Calculated properties

AgGaS3Zn (space group I-42d), temperature: 600, bands: hse06, carriers: electrons, doping: 19 / AMSET without the carriers' screening of phonons (r²SCAN's bands fitted to HSE06's, with spin-orbit coupling) / AMSET-calculated electron mobility μe at 600 K 88 cm²/(V s) / AMSET electron mobility along the second-best axis at 600 K 87 cm²/(V s) / POP share of the total electron scattering rate at 600 K (pure crystal) 95 % / electron POP scattering rate at 600 K (undoped crystal) 87.0 per ps / μn from AMSET at 600 K and 10¹⁹ electrons/cm³ 66 cm²/(V s) / electrical conductivity at an electron concentration of 10¹⁹ cm⁻³ and 600 K (AMSET) 106 S/cm
Ag2GeMgSe4 (space group I-4) / AMSET without the carriers' screening of phonons (r²SCAN's bands fitted to HSE06's, with spin-orbit coupling) / AMSET-calculated electron mobility μe at 600 K 129 cm²/(V s) / AMSET-calculated power factor (PF) at 600 K, maximised over electron concentration 4.6 μW/(cm K²) / Seebeck coefficient calculated with AMSET at 600 K and an electron concentration of 10¹⁹ cm⁻³ -172 uV/K / ZT at optimal n-type doping (T = 600 K, assumed κL) 0.23 / AMSET electron mobility along the second-best axis at 600 K 124 cm²/(V s) / electron POP scattering rate at 600 K (undoped crystal) 70.8 per ps
Na5InS4 (space group P21/m) / AMSET without the carriers' screening of phonons (r²SCAN's bands fitted to HSE06's, with spin-orbit coupling) / AMSET-calculated electron mobility μe at 600 K 16 cm²/(V s) / AMSET-calculated power factor (PF) at 600 K, maximised over electron concentration 1.7 μW/(cm K²) / Seebeck coefficient calculated with AMSET at 600 K and an electron concentration of 10¹⁹ cm⁻³ -235 uV/K / ZT at optimal n-type doping (T = 600 K, assumed κL) 0.09 / AMSET electron mobility along the second-best axis at 600 K 17 cm²/(V s) / electron POP scattering rate at 600 K (undoped crystal) 329.9 per ps
LiBC4N4 (lithium tetracyanoborate) (space group P-43m) / AMSET without the carriers' screening of phonons (r²SCAN's bands fitted to HSE06's, with spin-orbit coupling) / AMSET-calculated electron mobility μe at 600 K 1 cm²/(V s) / AMSET-calculated power factor (PF) at 600 K, maximised over electron concentration 5.0 μW/(cm K²) / Seebeck coefficient calculated with AMSET at 600 K and an electron concentration of 10¹⁹ cm⁻³ -600 uV/K / ZT at optimal n-type doping (T = 600 K, assumed κL) 0.27 / AMSET electron mobility along the second-best axis at 600 K 1 cm²/(V s) / electron POP scattering rate at 600 K (undoped crystal) 480.6 per ps
Ge3LiSbTe5 (space group R3m) / AMSET without the carriers' screening of phonons (r²SCAN's bands fitted to HSE06's, with spin-orbit coupling) / AMSET-calculated electron mobility μe at 600 K 59 cm²/(V s) / AMSET-calculated power factor (PF) at 600 K, maximised over electron concentration 7.2 μW/(cm K²) / Seebeck coefficient calculated with AMSET at 600 K and an electron concentration of 10¹⁹ cm⁻³ -231 uV/K / ZT at optimal n-type doping (T = 600 K, assumed κL) 0.26 / AMSET electron mobility along the second-best axis at 600 K 86 cm²/(V s) / electron POP scattering rate at 600 K (undoped crystal) 54.7 per ps
AgAlCd2S4 (space group I-4) / AMSET without the carriers' screening of phonons (r²SCAN's bands fitted to HSE06's, with spin-orbit coupling) / AMSET-calculated electron mobility μe at 600 K 61 cm²/(V s) / AMSET-calculated power factor (PF) at 600 K, maximised over electron concentration 3.4 μW/(cm K²) / Seebeck coefficient calculated with AMSET at 600 K and an electron concentration of 10¹⁹ cm⁻³ -200 uV/K / ZT at optimal n-type doping (T = 600 K, assumed κL) 0.18 / AMSET electron mobility along the second-best axis at 600 K 62 cm²/(V s) / electron POP scattering rate at 600 K (undoped crystal) 116.8 per ps
PbBi2Se4 (space group R-3m) / AMSET without the carriers' screening of phonons (r²SCAN's bands fitted to HSE06's, with spin-orbit coupling) / AMSET-calculated electron mobility μe at 600 K 165 cm²/(V s) / AMSET-calculated power factor (PF) at 600 K, maximised over electron concentration 3.1 μW/(cm K²) / Seebeck coefficient calculated with AMSET at 600 K and an electron concentration of 10¹⁹ cm⁻³ -128 uV/K / ZT at optimal n-type doping (T = 600 K, assumed κL) 0.14 / AMSET electron mobility along the second-best axis at 600 K 216 cm²/(V s) / electron POP scattering rate at 600 K (undoped crystal) 79.7 per ps
hexagonal gallium telluride (space group P6_3/mmc) / AMSET without the carriers' screening of phonons (r²SCAN's bands fitted to HSE06's, with spin-orbit coupling) / AMSET-calculated electron mobility μe at 600 K 155 cm²/(V s) / AMSET-calculated power factor (PF) at 600 K, maximised over electron concentration 29.2 μW/(cm K²) / Seebeck coefficient calculated with AMSET at 600 K and an electron concentration of 10¹⁹ cm⁻³ -321 uV/K / ZT at optimal n-type doping (T = 600 K, assumed κL) 1.02 / AMSET electron mobility along the second-best axis at 600 K 157 cm²/(V s) / electron POP scattering rate at 600 K (undoped crystal) 38.7 per ps
BeO3Zn2 (space group Cmc2_1), temperature: 600, bands: hse06, carriers: electrons, doping: 19 / AMSET without the carriers' screening of phonons (r²SCAN's bands fitted to HSE06's, with spin-orbit coupling) / AMSET-calculated electron mobility μe at 600 K 31 cm²/(V s) / AMSET electron mobility along the second-best axis at 600 K 31 cm²/(V s) / POP share of the total electron scattering rate at 600 K (pure crystal) 91 % / electron POP scattering rate at 600 K (undoped crystal) 142.0 per ps / μn from AMSET at 600 K and 10¹⁹ electrons/cm³ 23 cm²/(V s) / electrical conductivity at an electron concentration of 10¹⁹ cm⁻³ and 600 K (AMSET) 36 S/cm
Cu2HgS2SiTe2 (space group C2), temperature: 600, carriers: electrons, doping: 19 / AMSET, without screening, in r²SCAN with spin-orbit coupling / AMSET-calculated electron mobility μe at 600 K 152 cm²/(V s) / Seebeck coefficient calculated with AMSET at 600 K and an electron concentration of 10¹⁹ cm⁻³ -205 uV/K
FeAsTe (space group P21/c) / AMSET without the carriers' screening of phonons (r²SCAN's bands fitted to HSE06's, with spin-orbit coupling) / AMSET-calculated electron mobility μe at 600 K 15 cm²/(V s) / AMSET-calculated power factor (PF) at 600 K, maximised over electron concentration 79.7 μW/(cm K²) / Seebeck coefficient calculated with AMSET at 600 K and an electron concentration of 10¹⁹ cm⁻³ -590 uV/K / ZT at optimal n-type doping (T = 600 K, assumed κL) 2.03 / AMSET electron mobility along the second-best axis at 600 K 14 cm²/(V s) / electron POP scattering rate at 600 K (undoped crystal) 62.4 per ps
As2CaZn2 (space group P-3m1), temperature: 600, carriers: electrons, doping: 19 / AMSET, without screening, in r²SCAN with spin-orbit coupling / AMSET-calculated electron mobility μe at 600 K 99 cm²/(V s) / Seebeck coefficient calculated with AMSET at 600 K and an electron concentration of 10¹⁹ cm⁻³ -287 uV/K / AMSET-calculated power factor (PF) at 600 K, maximised over electron concentration 23.8 μW/(cm K²)
CdCu2GeS2Te2 (space group C2) / AMSET without the carriers' screening of phonons (r²SCAN's bands fitted to HSE06's, with spin-orbit coupling) / AMSET-calculated electron mobility μe at 600 K 324 cm²/(V s) / AMSET-calculated power factor (PF) at 600 K, maximised over electron concentration 12.0 μW/(cm K²) / Seebeck coefficient calculated with AMSET at 600 K and an electron concentration of 10¹⁹ cm⁻³ -179 uV/K / ZT at optimal n-type doping (T = 600 K, assumed κL) 0.42 / AMSET electron mobility along the second-best axis at 600 K 323 cm²/(V s) / electron POP scattering rate at 600 K (undoped crystal) 28.1 per ps
Hg2S3Zn (space group Cmc2_1) / AMSET without the carriers' screening of phonons (r²SCAN's bands fitted to HSE06's, with spin-orbit coupling) / AMSET-calculated electron mobility μe at 600 K 117 cm²/(V s) / AMSET-calculated power factor (PF) at 600 K, maximised over electron concentration 3.1 μW/(cm K²) / Seebeck coefficient calculated with AMSET at 600 K and an electron concentration of 10¹⁹ cm⁻³ -143 uV/K / ZT at optimal n-type doping (T = 600 K, assumed κL) 0.16 / AMSET electron mobility along the second-best axis at 600 K 119 cm²/(V s) / electron POP scattering rate at 600 K (undoped crystal) 103.9 per ps
BaCu2GeSe4 (space group P3_121) / AMSET without the carriers' screening of phonons (r²SCAN's bands fitted to HSE06's, with spin-orbit coupling) / AMSET-calculated electron mobility μe at 600 K 48 cm²/(V s) / AMSET-calculated power factor (PF) at 600 K, maximised over electron concentration 9.5 μW/(cm K²) / Seebeck coefficient calculated with AMSET at 600 K and an electron concentration of 10¹⁹ cm⁻³ -305 uV/K / ZT at optimal n-type doping (T = 600 K, assumed κL) 0.42 / AMSET electron mobility along the second-best axis at 600 K 50 cm²/(V s) / electron POP scattering rate at 600 K (undoped crystal) 83.0 per ps
In2Mg3Se6 (space group R-3m), temperature: 600, bands: hse06, carriers: electrons, doping: 19 / AMSET without the carriers' screening of phonons (r²SCAN's bands fitted to HSE06's, with spin-orbit coupling) / AMSET-calculated electron mobility μe at 600 K 57 cm²/(V s) / AMSET electron mobility along the second-best axis at 600 K 65 cm²/(V s) / POP share of the total electron scattering rate at 600 K (pure crystal) 98 % / electron POP scattering rate at 600 K (undoped crystal) 154.8 per ps / μn from AMSET at 600 K and 10¹⁹ electrons/cm³ 47 cm²/(V s) / electrical conductivity at an electron concentration of 10¹⁹ cm⁻³ and 600 K (AMSET) 75 S/cm